{"formula": "CCHCH(O)CHCC* + O* -> CCHCH(O)CCC* + OH* on Ru (101̄1)", "xc": "RPBE//rev-vdW-DF2", "remark": "the barrier may be too low, as DFT didn't follow the whole path", "ΔE‡ from the separately adsorbed reactants [eV]": 1.81}
{"formula": "rhombohedral IGZO (ZnInGaO₄)", "sg": "R3m", "case": "substitutional beryllium on the indium site, ordered cell, defect charge -1, Be in a relaxed off-center position, no phonon scattering by free carriers, direction-averaged", "xc": "r2SCAN + T-matrix and Boltzmann transport", "remark": "this method missed its lab check on dopants that give free carriers; the defect's scattering is probably a little low; the real, disordered material conducts heat much less well", "lattice thermal conductivity at 300 K for a defect concentration of 1 × 10¹⁷ cm⁻³ [W m⁻¹ K⁻¹]": 24.8, "lattice thermal conductivity at 300 K for a defect concentration of 1 × 10¹⁸ cm⁻³ [W m⁻¹ K⁻¹]": 24.7, "lattice thermal conductivity κl (300 K, 1e19 defects/cm³) [W m⁻¹ K⁻¹]": 24.1, "κL at 300 K with 1 × 10²⁰ defects/cm³ [W m⁻¹ K⁻¹]": 20.5, "lattice thermal conductivity κL (300 K, 1e21 defects/cm³) [W m⁻¹ K⁻¹]": 11.9}
{"formula": "reaction Mo(NH₂)₄(g) + e⁻ → Mo(NH₂)₃⁻(g) + NH₂(g)", "xc": "B2GP-PLYP-D3(BJ)//ωB97X-D3(BJ)", "remark": "not checked against measurements; spin-contaminated", "thermodynamic energy threshold E_thr at 0 K [eV]": 2.89}
{"formula": "one H trapped in an O vacancy in amorphous In₂O₃", "case": "averaged across sites, EF at the CBM, relative to half the O₂ and half the H₂ energies", "xc": "DFT-r2SCAN", "remark": "a learned potential made the glass; not checked against measurements", "defect formation energy E^f[X^q] for q = +1 [eV]": 2.49}
{"formula": "adlayer of cod on Al-terminated θ-CuAl2(001)", "case": "1.83 nm² cell, cod: 1,5-cyclooctadiene", "xc": "RPBE//rev-vdW-DF2", "remark": "not checked against measurements; the surface itself rearranges; at best metastable in rev-vdW-DF2; a forced packing, past saturation", "average binding energy per adsorbate at 4.4 per nm², with negative meaning bound [eV]": 2.31}
{"formula": "bare RuAl(110)", "case": "O atom (bonded to O, and to Ru of the surface; one of 2 alike) of intact adsorbed O2, coverage 1.00 per nm²", "xc": "r2SCAN ΔSCF on r2SCAN+rVV10 geometries", "remark": "its lab check passed, but had no case like this; at best metastable, as a reacted form is lower", "O 1s binding energy (referenced to the Fermi level, calibrated to one measured line) [eV]": 530.84}
{"formula": "alpha-quartz silicon(IV) oxide", "case": "substitutional bromine on the oxygen site, spin magnetic moments of 1 and 0 μB in charge states 0 and -1, respectively", "xc": "r2SCAN + one-dimensional multiphonon theory with HSE06 coupling", "remark": "near or past the s-wave limit, so it only shows fast capture; such values missed their lab check badly, and real capture can be far faster", "direct multiphonon electron capture cross-section at 300 K, charge state 0 [cm²]": 4.2e-13}
{"formula": "CH₃C(O)NCH adsorbed on the Co (0001) facet", "xc": "rev-vdW-DF2", "net Bader charge of the adsorbate [e]": -0.77, "ΔΦ (after minus before adsorption) at one adsorbate per 0.85 nm² [eV]": -1.14, "highest unscaled harmonic adsorbate frequency ω_max [cm-1]": 3067}
{"formula": "vapor-phase conversion of SiCl(CH₃)₃ and AlH₃ into SiHCl(CH₃)₂ and AlH₂(CH₃) by exchange of ligands", "xc": "transition-state theory with Eckart tunneling on r2SCAN-D4//ωB97X-D3(BJ)", "remark": "not checked against measurements", "log10 of the bimolecular rate constant in cm³/(molecule·s) at 100 °C (high-pressure limit)": -25.1, "log10 of the bimolecular rate constant in cm³/(molecule·s) at 200 °C (high-pressure limit)": -22.8, "log10 of the bimolecular rate constant in cm³/(molecule·s) at 300 °C (high-pressure limit)": -21.2, "log10 of the bimolecular rate constant in cm³/(molecule·s) at 400 °C (high-pressure limit)": -20.1}
{"formula": "Cu(100) with 1.0 Cl/nm² on the terrace", "case": "etch step *Cu + *Cl → CuCl(g) (the Cu is an adatom, and takes Cl from the terrace), simulation cell with a 1.01 nm² cross-section parallel to the surface", "xc": "r2SCAN+rVV10", "transition-state Bader charge of the reacting Cl atom [e]": -0.59}
{"formula": "N vacancy close to the Si₃N₄/GaN interface for the two polar orientations of GaN", "case": "6.0 Å deep in GaN from interface 2, the N-polar (0001̄) face of GaN in contact with Si₃N₄, 4-fold Ga coordinated", "xc": "DFT-HSE06", "remark": "one site in one model; this method missed its lab check", "isotropic Ga-69 hyperfine coupling constant of the atom with the largest spin density, charge state 0 [MHz]": 868.0}
{"formula": "gas-phase reaction SiMe3(OEt) + H2O → SiMe3(OH) + EtOH", "xc": "CCSD(T)//PBE0-D3(BJ)", "remark": "not checked against measurements; the barrier from the reactants' complex may be much higher", "single-step enthalpy barrier at 298 K from separated reactants [kJ mol⁻¹]": 125.5}
{"formula": "Si(110) with each topmost Si atom capped by a single H", "case": "band of the bend of SiH bonded to three Si (4 modes per cell) at the reacting site after the step Si-H* + SiMe3(NMe2) → Si-SiMe3* + HNMe2, cell covering 1.3 square nanometres", "xc": "DFT-PBEsol", "remark": "not checked against measurements; the product may have lower forms; rough, from few k-points", "in-plane IR intensity per cell (x + y) [km/mol]": 1000}
{"formula": "hexagonal gallium mononitride (GaN)", "sg": "P6₃mc", "case": "interstitial fluorine at an a-type threading edge dislocation (TED), Burgers vector 1/3⟨11-20⟩, line along [0001], glide plane (1-100), core structure: 5/7 ring, one defect per 10.4 Å of line", "xc": "DFT-r2SCAN", "shortest bond length of F at the dislocation core in the +1 charge state [angstrom]": 1.88, "Löwdin atomic charge of F at the dislocation core (defect charge state +1) [e]": -0.41, "separation between the most favourable binding site and the centre of the dislocation core in charge state +1 [angstrom]": 0.8, "excess Voronoi cell volume in the defect-free core at its preferred segregation site (charge state +1) [%]": 2.8}
{"formula": "the gas-phase reaction MoO2Br2 + Si(OH)2(OSiH3)2 → MoO2(OSi(OH)(OSiH3)2)Br + HBr", "case": "second reactant: a molecular model of a geminal silanol; surface modeled: silica", "xc": "ωB97X-D3(BJ)", "r(Mo–O) for the bond formed in the first product [angstrom]": 1.85, "Mayer bond order of the new Mo-O bond in the first product": 0.88, "charge on Mo in the first product from Hirshfeld population analysis [e]": 0.92, "d(H–Br) of the new bond in the second product [angstrom]": 1.42, "second-product Mayer bond order for the newly created H–Br bond": 0.99}
{"formula": "two-atom system of uncharged Zn and Ge in free space", "case": "vs. Ecm, classical scattering on the repulsive part of V(r), lowest state found", "xc": "scalar-relativistic CCSD(T)", "remark": "not checked against measurements", "σm at 100 eV [Å²]": 3.64, "σm at 300 eV [Å²]": 2.33}
{"formula": "molybdenite (molybdenum(IV) sulfide)", "sg": "P6₃/mmc", "case": "substitutional iodine on the sulfur site", "xc": "DFT-HSE06", "remark": "this method missed its lab check", "q_max (stable charge states) [e]": 1}
{"formula": "elementary step *SiCl₃F → *SiCl₂F + *Cl on tetragonal-phase MoSi₂(110) with mixed Mo/Si termination", "xc": "harmonic transition-state theory on RPBE//rev-vdW-DF2", "remark": "the saddle has no imaginary mode on a rigid slab; the barrier may be too low, as DFT didn't follow the whole path", "log10 of the forward rate constant in s⁻¹ at 200 °C": 8.5, "log10 of the forward rate constant in s⁻¹ at 300 °C": 9.2, "log10 of the forward rate constant in s⁻¹ at 400 °C": 9.7, "log10(k_rev/s⁻¹) at 300 °C, per site at unit coverages": 5.3, "log10 of the probability of reaction per surface impingement from the gas at 300 °C": -4.4}
{"formula": "Pd", "sg": "Fm-3m", "case": "solute In on the (111) surface, unreconstructed, with the A step (close-packed, with a square microfacet), on the vicinal (557) surface with terraces 13.4 Å wide, one In per 8.2 Å of step, relative to In in place of a top-layer Pd atom in the terrace's middle", "xc": "r2SCAN+rVV10 on rescaled PBEsol geometries", "remark": "not checked against measurements; run without spin, though the metal is nearly magnetic", "substitutional site energy at a step-edge Pd position [eV]": 0.01, "site energy for substitution of a top-layer Pd atom at the foot of the step [eV]": 0.13, "site energy E_site as an adatom attached to the step edge (bulk reference for the extra host Pd atom) [eV]": 0.29, "terrace adatom site energy E_site (bulk reference for the extra host Pd atom) [eV]": 1.08}
{"formula": "reaction Ni(PF3)4* → Ni(PF3)3* + PF3* on Al/Ni-terminated NiAl(110) precovered with 4.9 Al(CH3) per nm²", "case": "1.64 nm² of surface per periodic cell", "xc": "rev-vdW-DF2", "remark": "this method missed its lab check on clean surfaces' barriers; only an estimate, as no saddle converged", "activation energy from the adsorbed reactant [eV]": 0.76, "reverse Ea relative to isolated adsorbed products [eV]": 1.79}
{"formula": "gaseous Ge(vinyl)2", "case": "name: divinylgermanium", "xc": "ωB97M-V//ωB97X-D3(BJ)", "remark": "not checked against measurements", "ionization energy without geometry relaxation [eV]": 8.33, "IE_ad [eV]": 7.85, "vertical EA [eV]": 0.75, "adiabatic electron affinity Eea [eV]": 0.91, "negative-ion vertical detachment energy [eV]": 0.92}
{"formula": "gas-phase dissociative ionization e⁻ + GeCl3(OtBu) → GeCl3 + OtBu⁺ (rearranged) + 2 e⁻", "xc": "r2SCAN-D4//ωB97X-D3(BJ)", "remark": "not checked against measurements", "thermodynamic energy threshold E_thr at 0 K [eV]": 9.35}
{"formula": "cubic gallium monoarsenide (GaAs)", "sg": "F4̄3m", "case": "thallium on a gallium site at an antiphase domain boundary lying on (110), after a lateral shift from the ideal structure, charge state 0", "xc": "r2SCAN (VASP)", "Bader charge on Tl at the site closest to the fault plane [e]": 0.2, "d_min(Tl–Ga) at the site closest to the fault plane [angstrom]": 2.542, "off-center displacement of Tl at the site closest to the fault plane [angstrom]": 0.16, "Q_Bader(Tl), far from the fault [e]": 0.4, "distance from Tl to its nearest As neighbor in the bulk-like region far from the fault [angstrom]": 2.633, "Tl off-site displacement (far from the fault plane) [angstrom]": 0.00}
{"formula": "gas-phase reaction Nb(NtBu)(NMe2)3 → Nb(NtBu)H(NMe2)2 + MeN=CH2", "xc": "CCSD(T)//PBE0-D3(BJ)", "remark": "not checked against measurements; the saddle lies below the separated products", "single-step barrier height in enthalpy at 298 K [kJ mol⁻¹]": 171.7}
{"formula": "TiO₂ (anatase, 8 f.u.) with La on 1 of the Ti sites and Cl on 1 of the O sites", "case": "minimum-energy configuration among those examined, no residual stress, sp. gr. Cm", "xc": "r2SCAN+rVV10", "remark": "not checked against measurements; the anatase cell is partly reconstructed; its symmetry isn't settled", "O contribution to the valence band maximum": 0.76, "Cl contribution to the valence band maximum": 0.21, "Ti character of the CBM": 0.96}
{"formula": "bare anatase TiO₂(101) after chlorine-for-oxygen substitution (1.7 O nm⁻² replaced, Cl:O exchange ratio 2:1)", "case": "simulation cell with a 1.16 nm² cross-section parallel to the surface", "xc": "r2SCAN+rVV10", "highest occupied state of the slab relative to the vacuum level [eV]": -8.28, "LUMO energy of the slab with respect to the vacuum level [eV]": -5.80}
{"formula": "Ruddlesden-Popper Sr3Sn2O7", "case": "stress-free, space group Cmc21, the ideal Ruddlesden-Popper cell's axes a ≤ b", "xc": "PBEsol on r2SCAN+rVV10 geometries", "remark": "not checked against measurements", "mean Z*aa(O) [e]": -2.27, "mean Born charge of oxygen in the b direction [e]": -2.27, "site-averaged BEC of O along c [e]": -2.22}
{"formula": "NbN", "sg": "P-6m2", "case": "Al on N's site, rich limits set by the pure elements or spontaneous vacancies, ignoring other compounds", "xc": "RPBE on r2SCAN geometries", "remark": "not checked against measurements", "Al impurity formation energy in the Nb-rich limit, referenced to bulk Al [eV]": 5.98, "Al impurity formation energy in the N-rich limit, referenced to bulk Al [eV]": 7.89}
{"formula": "formation of [Sn(C₅H₇O₂)(H₂O)₂]⁺ from [Sn(H₂O)₅]²⁺ and C₅H₇O₂⁻ with release of 3 H₂O in aqueous solution", "case": "ligand, in any protonation state: acetylacetonate", "xc": "r2SCAN-D4/SMD//B3LYP-D4 with 12 explicit outer waters", "remark": "the same calculation in ωB97M-V/SMD missed its lab check; the method's mean absolute error on like measurements is 1.9 log units", "decadic logarithm of the complexation constant at 25 °C": 5.0}
{"formula": "polar o-Hf₀.₅Zr₀.₅O₂ with 9.38% of the cations replaced by Ge", "case": "no applied stress, Zr₁₅Hf₁₄Ge₃O₆₄ quasirandom supercell (one configuration), homogeneous reversal via polar-spacer layer interchange", "xc": "DFT-r2SCAN", "remark": "not checked against measurements; another path to the same state is lower", "ferroelectric switching barrier [meV per formula unit]": 18.0}
{"formula": "gaseous LaCl3(OH2)", "case": "name: aquatrichlorolanthanum", "xc": "ωB97X-D3(BJ)", "maximum Cl-La-O angle [deg]": 112}
{"formula": "surface-hydroxylated m-ZrO₂(1̄11) (4.5 OH_br/nm²)", "case": "surface Zr atom (bonded to 6 O, and to O of the adsorbate; 1.6 Å below the adsorbate-free surface's top heavy atom) beside reacted tBuCOOH (split into C5H9O2 (on Zr) and H (on O)), 0.75 nm⁻² coverage", "xc": "r2SCAN on r2SCAN+rVV10 geometries", "remark": "other products may be lower", "ground-state q_Bader(Zr) [e]": 2.66, "Q_Bader of Zr (final state, incl. core-hole charge) [e]": 2.72}